Simulation summary

formula, symmetry, case, functional, remark, result
Y2ScN3, Immm, "carriers: holes, per-atom: 0.1", r2SCAN, -, "superconducting critical temperature T_c at a hole concentration of 0.1 per atom in r2SCAN 0.2 K; superconducting T_c from an anisotropic r2SCAN calculation at a hole concentration of 0.1 per atom 0.5 K; λ (r2SCAN, 0.1 holes/atom) 0.31; logarithmic average phonon frequency ω_log at 0.1 holes per atom in r2SCAN 32.1 meV"
Ca2Cu6As5, C2/m, -, r2SCAN, -, net spin moment 0.0 μB/atom
CuHf₄Si₃, Pmm2, -, r2SCAN, -, "r2SCAN plasma frequency 3.72 eV; 300 K resistivity of 8-nm-wide square nanowires calculated with the r²SCAN functional 32.7 μΩ·cm; ρ_ph(77 K) from Ziman's formula with r2SCAN 4.87 μΩ·cm; Drude momentum relaxation time at T = 300 K calculated with r²SCAN 11.6 fs; temperature coefficient of resistivity (TCR) due to electron-phonon scattering at 300 K, calculated with r2SCAN 0.369 % per K; ρ_max/ρ_min over crystal directions 2.85"
F₆Mg₂Mn, P3̄1m, -, r2SCAN+U, -, MFP above which phonons contribute half of κ_L at 300 K from the Boltzmann transport equation with r²SCAN+U 21.3 nm; relative weight of four-phonon processes in the scattering of heat-conducting phonons at 300 K (r2SCAN+U Boltzmann transport) 6.7 %
NdCuO2, R-3m, -, r2SCAN, 4f moments left out, net spin moment 0.0 μB/atom
Sr2GdRuO6, P21/c, (001) surface, r2SCAN, -, surface energy γ 1.1 J/m2
FeSn₂Zr₆ (101̄0), P6̄2m, -, r2SCAN, -, work function 3.9 eV
MgRu₄Si₃, P4/mmm, -, r2SCAN, -, E_f -0.6 eV/atom
ZrCuSiAs-type LaZnAsO, P4/nmm, -, r2SCAN, -, E_f -2.1 eV/atom
Ga₂ISr₂, P6₃/mmc, -, rev-vdW-DF2, -, volume per atom 30 Å³/atom
CsSbTeO6, Imma, "temperature: 300, mass of: Cs, mass: 2.0", "Boltzmann equation in r2SCAN, with Cs's mass set to 2", -, "κ_l,avg (300 K, BTE, r2SCAN, mass of one element modified) 9.77 W m⁻¹ K⁻¹; lattice thermal conductivity along the most conductive direction at 300 K (BTE, r2SCAN, atomic mass of one element changed) 10.31 W m⁻¹ K⁻¹; lowest directional κ_L at 300 K (r2SCAN, phonon BTE, mass of one element altered) 9.42 W m⁻¹ K⁻¹; r2SCAN-BTE phonon thermal conductivity anisotropy factor (highest/lowest direction) at 300 K after changing the atomic mass of one element 1.10; orientationally averaged lattice thermal conductivity κ_l at 300 K with monoisotopic elements and mass substitution on one species (Peierls–Boltzmann equation, r2SCAN) 9.83 W m⁻¹ K⁻¹; mean fractional linewidth ⟨Γ/ω⟩ at T = 300 K from the phonon BTE (r2SCAN, one element assigned a different mass) 1.48 %"
AuRbS₃, C2/c, -, perturbation theory (r2SCAN), -, clamped-ion permittivity ε_∞ used for AMSET transport calculations 5.0
CaO₁₃Sc₄Si₃, P6₃, -, HSE06, -, computed direct band gap 5.89 eV
Ba₃NiO₄, Pbam, -, "r2SCAN, of the electrons alone, at long wavelengths", -, optical birefringence 0.304; real part of the refractive index 2.472
γ-As₂Rh₂Sr, -, -, r2SCAN, -, volume per atom 20 Å³/atom
orthorhombic perovskite scandium chromite, -, -, r2SCAN, -, volume per atom 10 Å³/atom
pirquitasite (silver zinc tin sulfide), I4̄, -, HSE06, -, "κ_L along a at 300 K (HSE06, BTE) 1.51 W m⁻¹ K⁻¹; BTE-calculated LTC along the b axis at 300 K using HSE06 1.51 W m⁻¹ K⁻¹; lattice thermal conductivity along the c axis at 300 K (BTE, HSE06) 1.38 W m⁻¹ K⁻¹; cutoff MFP giving half of the total lattice thermal conductivity at 300 K by the BTE with the HSE06 hybrid functional 52.3 nm; isotopically pure mean κ_L at 300 K (HSE06, BTE) 1.47 W m⁻¹ K⁻¹; four-phonon scattering rate normalized to the total rate for heat-carrying phonons at 300 K (BTE at the HSE06 level) 29.3 %"
BGe₂Ir₃Sc₃, P6̄2m, -, PBEsol, -, electrical resistivity of a square nanowire 8 nm wide at 300 K 10.4 μΩ·cm
Be₃Se₄Zn, R3m, "temperature: 300, mass of: Se, mass: 32.1", "Boltzmann equation in r2SCAN, with Se's mass set to 32.1", -, "κ_l,avg (300 K, BTE, r2SCAN, mass of one element modified) 26.65 W m⁻¹ K⁻¹; lattice thermal conductivity along the most conductive direction at 300 K (BTE, r2SCAN, atomic mass of one element changed) 32.18 W m⁻¹ K⁻¹; lowest directional κ_L at 300 K (r2SCAN, phonon BTE, mass of one element altered) 15.61 W m⁻¹ K⁻¹; r2SCAN-BTE phonon thermal conductivity anisotropy factor (highest/lowest direction) at 300 K after changing the atomic mass of one element 2.06; orientationally averaged lattice thermal conductivity κ_l at 300 K with monoisotopic elements and mass substitution on one species (Peierls–Boltzmann equation, r2SCAN) 28.94 W m⁻¹ K⁻¹; mean fractional linewidth ⟨Γ/ω⟩ at T = 300 K from the phonon BTE (r2SCAN, one element assigned a different mass) 0.60 %"
La8Ge5S, I-4, -, r2SCAN, -, net spin moment 0.0 μB/atom
Al₂Ga₂GeO₈, C2/m, -, r2SCAN, -, "lattice thermal conductivity along the most conductive direction at 300 K (BTE, r2SCAN) 35.21 W m⁻¹ K⁻¹; r2SCAN isotope effect P = (κ_pure − κ_nat)/κ_nat on the lattice thermal conductivity at 300 K 2.04 %"
BrErMoO₄ (011̄), P1̄, -, r2SCAN, -, surface energy γ 0.5 J/m2
nickel cobalt sulfide (NiCo₂S₄), Fd3̄m, -, r2SCAN, -, density 5.04 g/cm3; formation energy with respect to competing phases -2 meV/atom; cohesive energy E_c 4.24 eV/atom; N(E_F) 0.42 per eV per atom
Al₂GeN₄Zn, I4̄2m, -, "AMSET without the carriers' screening of phonons (r2SCAN's bands fitted to HSE06's, with spin-orbit coupling)", -, "fraction of electron scattering due to polar phonons in the pure crystal at 300 K 78 %; AMSET peak σS² along the most favourable axis divided by σS² along the least favourable axis at equal n-type doping and 300 K 1.3; AMSET-calculated best-axis power factor (PF) at 300 K, maximized over electron concentration 5.7 μW/(cm K²); AMSET n-type conductivity at 300 K for n = 10¹⁹ cm⁻³ 252 S/cm; AMSET-calculated mobility at 300 K for an electron concentration of 10¹⁹ cm⁻³ 157 cm²/Vs"